Computed values

[r²SCAN] Ba2La3Si3O12F (space group P63/m): mean force-constant self-term for Ba = 119 N/m, mean force-constant self-term for La = 184 N/m, mean force-constant self-term for Si = 726 N/m, mean force-constant self-term for O = 250 N/m, mean force-constant self-term for F = 61 N/m